DFT results

crystal & case & functional & remark & reaction energy of the ligand's uptake [eV] \\
\hline
clean β-Ga$_2$O$_3$(010) surface & reaction Ga(tfac)* + Htfac(g) → Ga(tfac)2* + H* (on O) (tfac = trifluoroacetylacetonate) at a top Ga atom (originally bonded to 3 O), periodic surface cell, 1.37 nm² in area & ωB97M-V//r2SCAN+rVV10 & not checked against measurements; a state may be metastable; crowded by its periodic images; the surface is metastable, as it has a lower form & -2.36 \\
amorphous HfOF$_2$ & reaction Hf(acac)* + F* + Sn(acac)2(g) → Hf(acac)2* + SnF(acac)(g) at a top Hf atom (originally bonded to 6 F), periodic surface cell, 1.39 nm² in area & HSE06-D3(BJ)//r2SCAN+rVV10 & not checked against measurements; a state may be metastable; one site of one small amorphous model & -0.63 \\
fluorinated anatase TiO$_2$ (101) slab with 10.3 F atoms per square nanometre & reaction Ti(NMe2)* + F* + HNMe2(g) → Ti(NMe2)2* + HF(g) at a top Ti atom (originally bonded to 4 O and 2 F), periodic surface cell, 1.16 nm² in area & RPBE//r2SCAN+rVV10 & not checked against measurements; a state may be metastable & 2.19 \\
α-AlF$_3$(01$\bar{1}$2) at its sixfold-coordinated site & reaction Al* + F* + Sn(acac)2(g) → Al(acac)* + SnF(acac)(g) at a top Al atom (originally bonded to 6 F), periodic surface cell, 1.92 nm² in area & ωB97M-V//r2SCAN+rVV10 & not checked against measurements & -1.48 \\
BaF2(111) & reaction Ba* + F* + H2(g) → BaH* + HF(g) at a top Ba atom (originally bonded to 7 F), 1.48 nm² cell & RPBE//r2SCAN+rVV10 & not checked against measurements & 2.31 \\
fluorinated m-HfO$_2$($\bar{1}$11) with 18.3 F/nm² & reaction HfH* + F* + SiH4(g) → HfH2* + SiH3F(g) at a top Hf atom (originally bonded to 6 F; already out on the surface, 6.3 Å from its lattice site), reconstructed surface, 1.31 nm² cell & ωB97M-V//r2SCAN+rVV10 & not checked against measurements; includes a rearrangement of the surface; the surface has many rebuilt forms, and lower ones may exist; the surface is metastable, as it has a lower form & 0.79 \\
chlorine-terminated m-HfO$_2$($\bar{1}$11) with a Cl surface density of 9.2 nm⁻² & reaction Hf(SCH3)2* + Cl* + CH3SH(g) → Hf(SCH3)3* + HCl(g) at a top Hf atom (originally bonded to 4 O and 3 Cl), periodic surface cell, 1.31 nm² in area & RPBE//r2SCAN+rVV10 & not checked against measurements; includes the strain of a crowded layer; may include a rearrangement of the surface & 0.71 \\
fluorine-passivated α-Al$_2$O$_3$(0001) with 10.2 fluorine atoms per nm² & reaction Al* + F* + CF3COOH(g) → Al(CF3COO)* + HF(g) at a top Al atom (originally bonded to 3 F and 3 O), reconstructed surface, 1.37 nm² cell & RPBE//r2SCAN+rVV10 & not checked against measurements; the surface has many rebuilt forms, and lower ones may exist & -0.52 \\
amorphous ZrF$_4$ & reaction ZrI* + F* + HI(g) → ZrI2* + HF(g) at a top Zr atom (originally bonded to 6 F), periodic surface cell, 1.39 nm² in area & RPBE//r2SCAN+rVV10 & not checked against measurements; one site of one small amorphous model & 1.13 \\
MnCl$_2$(10$\bar{1}$4) surface & reaction Mn(NMe3)* + NMe3(g) → Mn(NMe3)2* at a top Mn atom (originally bonded to 5 Cl), periodic surface cell, 1.58 nm² in area & ωB97M-V//r2SCAN+rVV10 & not checked against measurements; a state may be metastable & -0.40 \\
ZnF$_2$(110) surface & reaction Zn* + F* + CH3COOH(g) → Zn(CH3COO)* + HF(g) at a top Zn atom (originally bonded to 5 F), periodic surface cell, 1.65 nm² in area & rev-vdW-DF2//r2SCAN+rVV10 & not checked against measurements & -0.60 \\
fluorinated rutile SnO2(110), with 9.3 F per nm² & reaction Sn* + F* + Hdmae(g) → Sn(dmae)* + HF(g) (dmae = 2-dimethylaminoethoxide) at a top Sn atom (originally bonded to 5 O and 1 F), 1.29 nm² cell & r2SCAN+rVV10 & not checked against measurements; a ligand is more a radical than an anion; a state may be metastable; its electronic state is in doubt; sensitive to the slab's thickness & -0.70 \\
five-coordinate site of ScF$_3$(100) & reaction Sc(CF3COO)2* + F* + CF3COOH(g) → Sc(CF3COO)3* + HF(g) at a top Sc atom (originally bonded to 5 F), periodic surface cell, 1.62 nm² in area & RPBE//r2SCAN+rVV10 & not checked against measurements; a state may be metastable; includes a rearrangement of the surface & 1.06 \\
clean rutile GeO$_2$(110) surface & reaction Ge(hfac)* + Hhfac(g) → Ge(hfac)2* + H* (on O) at a top Ge atom (originally bonded to 5 O), periodic surface cell, 1.43 nm² in area & rev-vdW-DF2//r2SCAN+rVV10 & not checked against measurements; a state may be metastable; sensitive to the slab's thickness & 0.45 \\
five-coordinate site of CrF$_3$(01$\bar{1}$2) & reaction Cr(CH3)* + F* + CH4(g) → Cr(CH3)2* + HF(g) at a top Cr atom (originally bonded to 5 F), periodic surface cell, 1.27 nm² in area & r2SCAN+rVV10 & not checked against measurements; a state may be metastable & 2.29 \\
HfF$_4$(100) with one added HfF$_4$ unit & reaction HfI3* + F* + SiI4(g) → HfI4* + SiFI3(g) at the added Hf atom (originally bonded to 6 F), periodic surface cell, 1.52 nm² in area & RPBE//r2SCAN+rVV10 & not checked against measurements & -0.17 \\
GaF3(01-12) at its fivefold site & reaction Ga(dmae)* + F* + Hdmae(g) → Ga(dmae)2* + HF(g) (dmae = 2-dimethylaminoethoxide) at a top Ga atom (originally bonded to 5 F), 2.01 nm² cell & rev-vdW-DF2//r2SCAN+rVV10 & not checked against measurements; a state may be metastable & -0.93 \\
YF$_3$(010) surface & reaction YI* + F* + HI(g) → YI2* + HF(g) at a top Y atom (originally bonded to 8 F), periodic surface cell, 1.66 nm² in area & RPBE//r2SCAN+rVV10 & not checked against measurements & 0.55 \\
GaN(0001) with Cl at three quarters of a monolayer relative to the top Ga layer & reaction GaBr* + Cl* + HBr(g) → GaBr2* + HCl(g) at a top Ga atom (originally bonded to 3 N and 2 Cl), periodic surface cell, 1.05 nm² in area & RPBE//r2SCAN+rVV10 & not checked against measurements; the polar slab has an unscreened field & 0.09 \\